DFT results

- (1 1 1)-oriented NiCu<sub>2</sub>N surface (P4/mmm, #123): r²SCAN surface energy γ 0.75 J/m2
- Fr<sub>2</sub>Pd<sub>3</sub>Se<sub>4</sub> (Fmmm, #69): HSE calculated E<sub>g</sub>^dir 2.16 eV, calculated E<sub>g</sub> (with SOC) 1.84 eV
- BaPbS<sub>4</sub> (C2, #5): r²SCAN E<sub>f</sub> -1.01 eV/atom
- (0 1 0)-oriented NbPt<sub>2</sub> surface (Immm, #71): r²SCAN E<sub>vac</sub> − E<sub>F</sub> 5.22 eV
- TiSn<sub>2</sub>O<sub>6</sub> (P4<sub>2</sub>/mnm, #136): HSE calculated energy gap 3.54 eV
- AlB2BiO6 (No. 148), V(O)^{0}, oxygen chemical potential at its upper limit: r2SCANh formation energy 6.09 eV
- SO2F2 (Fmm2): r2SCAN+rVV10 compression modulus 11 GPa
- gallium sesquisulfide (Ga<sub>2</sub>S<sub>3</sub>) (Cmc2<sub>1</sub>, #36): r2SCAN+rVV10, without spin-orbit coupling, over all directions m<sub>e</sub>* 0.30 mₑ
- AgCd<sub>2</sub>GaTe<sub>4</sub> (I-42m, #121): r2SCAN+rVV10 net magnetic moment μ 0.00 μ_B/atom
- inverse spinel cobalt gallate (Imma, #74): HSE net magnetic moment μ 0.00 μ_B/atom
- (10-13)-oriented ScMg<sub>2</sub> surface (P-3m1, #164): r²SCAN surface energy γ 0.89 J/m2
- NiRuAl<sub>2</sub> (Fm-3m, #225): r²SCAN mean E<sub>vac</sub> for a set of vacancies 1.19 eV
- CsCu<sub>5</sub>O<sub>3</sub> (R-3m, #166): r2SCAN+U+rVV10 net magnetic moment μ 0.00 μ_B/atom
- barium superoxide (Ba(O<sub>2</sub>)<sub>2</sub>) (P6<sub>3</sub>/mmc, #194): r2SCAN+rVV10 E<sub>f</sub> -1.29 eV/atom
- Sc<sub>2</sub>ZnS (Cmcm, #63): r²SCAN net magnetic moment μ 0.00 μ_B/atom
- Ca<sub>5</sub>Ta<sub>4</sub>O<sub>15</sub> (P321, #150): r²SCAN theoretical density 6.44 g/cm³, signed distance to the hull of all other phases (positive above) 22 meV per atom, cohesive energy of the solid 6.85 eV/atom
- (1 0 0)-oriented K<sub>4</sub>SnO surface (F-43m, #216): r²SCAN E<sub>vac</sub> − E<sub>F</sub> 2.02 eV
- barium divanadate (Ba<sub>2</sub>V<sub>2</sub>O<sub>7</sub>) (P-1, #2): DD-RSH-CAM with spin-orbit coupling calculated smallest vertical gap relative to the band gap E<sub>g</sub>, both from DD-RSH-CAM 0.03 eV
- Cr<sub>4</sub>ZrN<sub>5</sub> (R-3m, #166): r²SCAN net magnetic moment μ 0.00 μ_B/atom
- CdZnSi2As4 (I-4): HSE calculated E<sub>g</sub>^dir 1.70 eV
- Mn<sub>3</sub>AlB<sub>4</sub> (Pmmm, #47): r²SCAN calculated energy gap 0.00 eV
- Ca2Ni14B (P42/mnm): r²SCAN net magnetic moment μ 0.36 μ_B/atom
- ZnGeN2 (P-4m2): r²SCAN theoretical density 6.11 g/cm³, signed distance to the hull of all other phases (positive above) 50 meV per atom, cohesive energy of the solid 4.02 eV/atom
- Zr9Ta3Pd32Al14 (P4mm): r²SCAN E<sub>f</sub> -0.80 eV/atom